formula  case  method  remark  S(products) − S(reactants) at 298 K and 1 bar [J/(mol K)]  zero-point vibrational energy contribution to the heat of reaction [kJ mol⁻¹]
gas-phase reaction Ti(N(CH3)2)4 + SiH(NH2)3 → TiH(N(CH3)2)3 + Si(NH2)3(N(CH3)2)  second reactant: a molecular model of a hydride on nitride; surface modeled: silicon nitride  ωB97X-D3(BJ)  -  -11.7  1.6
reaction of SiH3N(CH3)2 with SiH2Cl2 to form SiH3SiHCl2 and HN(CH3)2 in the gas phase  -  ωB97X-D3(BJ)  -  9.9  5.0
vapor-phase ligand metathesis of NbCl5 with SiH2Cl2 giving NbHCl4 and SiHCl3  -  ωB97X-D3(BJ)  -  9.3  0.1
gas-phase oxidative-addition reaction [Ir(acac)(CO)2] + CH4 → [IrH(acac)(CH3)(CO)2]  acac: acetylacetonate  ωB97X-D3(BJ)  a species has a lower, rearranged form  -127.2  2.2
gas-phase oxidative addition RhCp + HCl → RhHCpCl  -  ωB97X-D3(BJ)  -  -135.7  10.3
vapor-phase ligand metathesis of InF3 with AlI3 giving InF2I and AlFI2  -  ωB97X-D3(BJ)  -  18.3  1.2
gas-phase reaction Hf(CH3O)3Cp + Si(OH)(CH3)(OSiH3)2 → Hf(OSi(CH3)(OSiH3)2)(CH3O)2Cp + CH3OH  second reactant: a molecular model of a silanol beside a methyl; surface modeled: a low-k organosilicate  ωB97X-D3(BJ)  -  -61.7  4.3
gas-phase oxidative addition of N2H4 to Pt(CH3)2 to form Pt(CH3)2(NH2)2  -  ωB97X-D3(BJ)  -  -175.2  5.0
the gas-phase abstraction SiHF3 + H → SiF3 + H2  -  ωB97X-D3(BJ)  -  21.0  1.3
gas-phase reaction WF6 + cyclo[OSiH2OSiH2] → W(OSiH2OSiH2F)F5  second reactant: a molecular model of a siloxane ring of two Si; surface modeled: silica  ωB97X-D3(BJ)  -  -107.7  3.6
the gas-phase silylation Ir(MeCp)(cod) + SiH4 → Ir(SiH3)(cod) + MeCpH  MeCpH: 1-methylcyclopentadiene, cod: 1,5-cyclooctadiene  ωB97X-D3(BJ)  -  64.3  2.4
oxidative addition reaction Ir(acac)(g) + HI(g) → IrH(acac)I(g)  acac: acetylacetonate  ωB97X-D3(BJ)  -  -134.3  8.8
the gas-phase addition MoOCl4 + CH3OH → Mo(CH3O)(OH)Cl4  -  ωB97X-D3(BJ)  -  -152.3  3.7
gas-phase abstraction Si(CH3)3(N(CH3)2) + CH3 → Si(CH2)(CH3)2(N(CH3)2) + CH4  -  ωB97X-D3(BJ)  -  -1.6  4.1
vapor-phase ligand metathesis of WOF4 with Al(CH3)3 giving WO(CH3)F3 and Al(CH3)2F  -  ωB97X-D3(BJ)  -  17.3  3.0
homogeneous gas reaction MoOCl3 + SiH3 → MoOCl2 + SiH3Cl (abstraction route)  -  ωB97X-D3(BJ)  -  -4.3  9.1
protonolysis reaction SiCl(CH3)3(g) + CH3OH(g) → SiCl(CH3)2(OCH3)(g) + CH4(g)  -  ωB97X-D3(BJ)  -  -10.8  -1.6
the gas-phase ligand exchange ZrF4 + AlI3 → ZrF3I + AlFI2  -  ωB97X-D3(BJ)  -  23.3  0.8
the gas-phase addition VOCl3 + SiH4 → V(SiH3)(OH)Cl3  -  ωB97X-D3(BJ)  a species has a lower, rearranged form  -111.2  8.9
the gas-phase ligand exchange HfCl4 + SiH(CH3)3 → HfHCl3 + SiCl(CH3)3  -  ωB97X-D3(BJ)  -  12.5  -3.5
gas-phase addition reaction of WO2Cl2 with HCl giving WO(OH)Cl3  -  ωB97X-D3(BJ)  -  -136.4  12.1
gas-phase ligand exchange Ru(C2H5)Cp(CO)2 + AlH(CH3)2 → RuHCp(CO)2 + Al(C2H5)(CH3)2  -  ωB97X-D3(BJ)  -  14.2  0.5
the gas-phase addition MoOF4 + N2H4 → Mo(NH2NH)(OH)F4  -  ωB97X-D3(BJ)  -  -172.1  7.4
the gas-phase protolysis MoO2I2 + N2H4 → MoO2(NH2NH)I + HI  -  ωB97X-D3(BJ)  -  -12.6  -13.4
gas-phase oxidative addition of NH3 to RhCl(PF3) to form RhH(NH2)Cl(PF3)  -  ωB97X-D3(BJ)  a species has a lower, rearranged form  -152.8  2.4
gas-phase reaction Si(OCH3)3(CH2CH2CH3) + SiH3OH → Si(OCH3)2(OSiH3)(CH2CH2CH3) + CH3OH  second reactant: a molecular model of a lone silanol, in its smallest model; surface modeled: silica  ωB97X-D3(BJ)  -  -4.7  1.9
vapor-phase ligand metathesis of ScBr3 with Si2H6 giving ScHBr2 and SiH3SiH2Br  -  ωB97X-D3(BJ)  -  30.0  -4.9
homogeneous gas reaction SiH2I2 + OH → SiHI2 + H2O (abstraction route)  -  ωB97X-D3(BJ)  -  14.4  9.3
gas-phase reaction MoOF4 + Si(OH)(NH2)3 → MoO(OSi(NH2)3)F3 + HF  second reactant: a molecular model of a silanol on nitride; surface modeled: silicon nitride  ωB97X-D3(BJ) (ωB97X-V for some structures)  the new group bends back onto the metal, which a surface may not allow  -40.1  -4.2
homogeneous gas reaction SiH(CH3)3 + OH → SiH(CH2)(CH3)2 + H2O (abstraction route)  -  ωB97X-D3(BJ)  -  23.5  -2.8
the gas-phase ligand exchange Mo(CH2CHCH2)Cp(CO)2 + SiH2Cl2 → MoCpCl(CO)2 + SiH2ClCH2CHCH2  -  ωB97X-D3(BJ)  -  45.2  -6.0
gas-phase oxidative addition Pt(acac)2 + SiH4 → PtH(SiH3)(acac)2  acac: acetylacetonate  ωB97X-D3(BJ)  -  -118.4  7.0